Calculated properties

Q: What does LDA give for VZr₂Se₆ in R3̄?
A: The net magnetic moment is 0.12 μB/atom.

Q: What does PBEsol give for a (110)-cut slab of GaZn₂Au (t ≈ 7 Å, outermost Au atoms replaced with Hf)?
A: The density of states within about 0.2 eV of the Fermi level is 0.525 states/eV per atom.

Q: What does PBEsol give for a neutral V_{Zn} center in a sheet of Zn₂CdSe₃ (36-atom supercell, referenced to the pure elements)?
A: The formation energy is 2.35 eV.

Q: What does HISS+SOC give for WN2 in P6422?
A: The theoretical smallest direct gap is 2.150 eV.

Q: What does HSE12s give for a free-standing 2D crystal of TlBeSbCl₆ in P3 (1 layer thick) (remark: doubtful)?
A: The ionization energy is 5.57 eV.

Q: What does HSE06 give for the (101) surface of SrPd4Si4 in I4/m (8.0 Å film)?
A: The density of states within about 0.2 eV of the Fermi level is 0.264 states/eV per atom.

Task: estimate the PBEsol result for a Hf_{Cu} center in Cu₂La₂O₅ in Pbam (substitution level 1/8).
Answer: density of states within about 0.4 eV of the Fermi level 0.206 states/eV per atom

Q: What does r2SCAN+D3(BJ) give for NbBaP₂O₈ in C2/m (remark: doubtful: the average over energy may be far from the value at the Fermi level itself, and can even change the other way)?
A: The density of states within about 0.4 eV of the Fermi level is 0.432 states/eV per atom.

Q: What does r2SCAN give for a neutral Mn-on-Y antisite in YMn2B2 in I4/mmm (25-atom cell)?
A: The mean outward shift of the defect site's first shell of neighbours is -0.005 Å and the largest shift of a host atom is 0.049 Å.

Task: estimate the HSE06 result for SnGa₆(101) surface in P4/nbm (film thickness 11.8 Å) (remark: doubtful: it includes the strain energy of another functional's geometry).
Answer: surface energy 0.47 J/m2

Q: What does r2SCAN+D3(BJ) give for a free-standing 2D crystal of ordered GaTe₀.₅S₀.₅ in C2/m (1 layer thick)?
A: The cleavage energy is 0.23 J/m2.

Task: estimate the PBEsol result for a neutral Se-on-Sn antisite in TiSn3S6Se2 in R-3m (24-atom cell).
Answer: theoretical widest gap near the Fermi level 0.236 eV and theoretical gap between filled and empty levels 0.236 eV

Q: What does HISS give for ReCs₂FBr₅(100) surface in I4mm (film thickness 7.5 Å) (remark: not the ground state)?
A: The largest spin moment on one atom is 1.729 μB.

Task: estimate the HISS result for CdSr₂Sb₂(100) surface in Cmc2₁ (film thickness 7.1 Å).
Answer: theoretical band gap 1.00 eV

Task: estimate the r2SCAN result for ordered Mg₀.₂₅Zn₀.₇₅S₀.₂₅Se₀.₇₅(112̄0) surface in P3m1 (film thickness 7.9 Å).
Answer: ionization energy 6.28 eV

Q: What does SevenNet-l3i5 (machine-learned potential) give for Lu4Hf3O12 in P-1?
A: The volume is 12.7 Å³/atom.

Q: What does LDA give for SnHgK₂Se₄(001) surface in I4̄2m (film thickness 10.4 Å) (remark: doubtful: it includes the strain energy of another functional's geometry)?
A: The surface energy is 0.69 J/m2.

Task: estimate the PBEsol+DMFT result for Fe₄TaHf₅ in P4/mmm.
Answer: largest lasting moment of a d shell in the paramagnet 0.208 μB, largest instantaneous moment of a d shell 1.658 μB and mass enhancement of the quasiparticles 1.245

Task: estimate the SevenNet-l3i5 (machine-learned potential) result for a neutral V_{Ga} center in GaY₂Si₂ in P4/mbm (30-atom supercell, referenced to the pure elements).
Answer: formation energy 1.51 eV

Task: estimate the r2SCAN0 result for ordered AlP₀.₄As₀.₆ in Imm2.
Answer: theoretical band gap 2.89 eV

Q: What does rev-vdW-DF2 give for the (11-20) surface of Nb4Rh in R-3m (9.1 Å film)?
A: The density of states within about 0.2 eV of the Fermi level is 1.070 states/eV per atom.

Task: estimate the r2SCAN result for a C_{N} center in HfScN₂ in P6₃/mmc (substitution level 1/16).
Answer: substitution energy 2.02 eV

Task: estimate the r2SCAN result for Ca₁₂EuSr in R3̄.
Answer: net magnetic moment 0.57 μB/atom

Task: estimate the r2SCAN+rVV10 result for ordered In₀.₁₂₅Al₀.₈₇₅As in Pmm2.
Answer: theoretical widest gap near the Fermi level 1.630 eV and theoretical gap between filled and empty levels 1.630 eV

Task: estimate the SOGGA11 result for CdHg3STe3 in Pmm2.
Answer: volume 35.9 Å³/atom

Q: What does r2SCAN give for Al₂Pd₅Y(100) surface in I4/mmm (film thickness 4.1 Å) (remark: doubtful)?
A: The density of states within about 0.2 eV of the Fermi level is 0.555 states/eV per atom.

Task: estimate the HSE06 result for GaRuCa₂ in R3m.
Answer: theoretical band gap 0.00 eV

Task: estimate the PBEsol result for the (110) surface of Fe5Co4 in I4/mmm (17.8 Å film).
Answer: surface energy 2.72 J/m2

Task: estimate the r2SCAN+rVV10 result for ordered MoGe₀.₅Si₁.₅ in P4mm (remark: doubtful: it includes the strain energy of another functional's geometry).
Answer: formation energy -0.38 eV/atom

Task: estimate the vdW-DF3-opt2 result for the (100) surface of Zn6S5Te in C2 (11.6 Å film).
Answer: electron affinity 4.12 eV

Q: What does vdW-DF2 give for GaInSSe₂ in R3m?
A: The lowest optical phonon at the zone centre (negative if imaginary) is 30.80 cm⁻¹.

Task: estimate the HSE06 result for Zr₆N₅O in C2/m.
Answer: theoretical band gap 0.00 eV